Simulation summary

[DFT (PBEsol)] Ag₂AuIn (space group No. 119): incompressibility = 116 GPa
[MACE-MPA-0 (machine-learned potential)] CsHNaP (space group No. 156): incompressibility = 16 GPa
[bond-order (force field)] Cd6TeSe5 (space group P1): incompressibility = 60 GPa
[DFT (PBEsol)] AlHf₂N MAX phase: incompressibility = 164 GPa
[PET-OMat-S (machine-learned potential)] Co₅Fe₃ (space group No. 156): incompressibility = 105 GPa
[PET-OMat-S (machine-learned potential)] Ba₂NSbSr (space group No. 123): incompressibility = 40 GPa
[PET-MAD-S 1.6 (machine-learned potential)] AuGe₈La₄Pt₃ (space group No. 8): incompressibility = 83 GPa
[HSE06 hybrid DFT] PdAuSn4 (space group P4/mmm): incompressibility = 81 GPa
[PET-OMat-S (machine-learned potential)] Al₂Ni₂Ru₃Ti₃ (space group No. 38): incompressibility = 185 GPa
[DFT (PBEsol)] VW2Si6 (space group C222): incompressibility = 219 GPa
[DFT (PBEsol)] FeLiO₆Pb₂ (space group No. 15) (remark: not the ground state): incompressibility = 95 GPa
[DFT (PBEsol)] CdHRb₂Sb (space group No. 11): incompressibility = 15 GPa
[DFT (PBEsol)] BaPd2Ga (space group R-3m): incompressibility = 60 GPa
[rVV10] scandium sesquiselenide (space group No. 166): incompressibility = 38 GPa
[MACE-MPA-0 (machine-learned potential)] As₂SSb₂Sc₅ (space group No. 44): incompressibility = 72 GPa
[Stillinger-Weber (force field)] Zn3CdSTe3 (space group R3m): incompressibility = 63 GPa